Computed values

When ScGaAl2N4 (R3m, no. 160) is calculated with PET-OMAD-S+D3(BJ) (machine-learned potential), the bulk modulus B0 is 181 GPa.
We ran DFT-PBEsol on Mn2FeAl (P4/mmm, no. 123) and found that its bulk modulus B0 is 189 GPa.
We ran MACE-MPA-0 (machine-learned potential) on RhCuAl6 (P4/mmm, no. 123) and found that its bulk modulus B0 is 117 GPa.
When HfPtNiSi2 (I-4m2, no. 119) is calculated with PET-OMat-S (machine-learned potential), the bulk modulus B0 is 177 GPa.
When RuAl7 (P-1) is calculated with DFT-PBEsol, the bulk modulus B0 is 115 GPa.
When CsSiS3 (P-1) is calculated with HISS+SOC, the bulk modulus B0 is 26 GPa.
When ScLa2Ga3 (P4/mmm) is calculated with DFT-PBEsol, the bulk modulus B0 is 65 GPa.
When Ta4Nb3 (I4/mmm, no. 139) is calculated with DFT-PBEsol, the bulk modulus B0 is 197 GPa.
When Al2CTe (I-42d, no. 122) is calculated with PET-OMAD-S (machine-learned potential), the bulk modulus B0 is 94 GPa.
We ran MACE-MPA-0 (machine-learned potential) on Co2Pt2CuAl (P4mm) and found that its bulk modulus B0 is 193 GPa.
When ordered Mg0.5Zn0.5Sc (Fm-3m, no. 225) is calculated with HSE03, the bulk modulus B0 is 62 GPa.
We ran PET-MAD-S 1.6 (machine-learned potential) on MgHg2WN4 (I-42m, no. 121) and found that its bulk modulus B0 is 108 GPa.
We ran SevenNet-0 (machine-learned potential) on Ruddlesden-Popper Rb3Cd2Cl7 and found that its bulk modulus B0 is 22 GPa.
We ran DFT-PBEsol on MgLaCu2Al (I-4m2, no. 119) and found that its bulk modulus B0 is 75 GPa.
We ran MACE-MPA-0 (machine-learned potential) on Sr2CdO2ClBr (I4mm, no. 107) and found that its bulk modulus B0 is 47 GPa.
When ScPt8 (I4/mmm) is calculated with DFT-PBEsol, the bulk modulus B0 is 259 GPa.
We ran hybrid DFT (HSE06) on TiRh2Pd (P4/mmm, no. 123) and found that its bulk modulus B0 is 242 GPa.
We ran MACE-MPA-0 (machine-learned potential) on In5PBi2Sb2 (R3m) and found that its bulk modulus B0 is 40 GPa.
When TiTa2W3 (P4/mmm, no. 123) is calculated with PET-MAD-S 1.6 (machine-learned potential), the bulk modulus B0 is 195 GPa.
When CuAuAl2O4 (P-6m2, no. 187) (1 + 1 superlattice) is calculated with GAM, the bulk modulus B0 is 151 GPa.
We ran rVV10 on As4Se4I3Br (Cm, no. 8) and found that its bulk modulus B0 is 22 GPa.
When MgPb3Sn2Se6 (P3m1, no. 156) is calculated with PET-OMAD-S (machine-learned potential), the bulk modulus B0 is 51 GPa.
When PtAl4Sn (P4/mmm, no. 123) is calculated with HSE12s, the bulk modulus B0 is 93 GPa.
We ran HSE03 on SrNi (P63/mmc, no. 194) and found that its bulk modulus B0 is 41 GPa.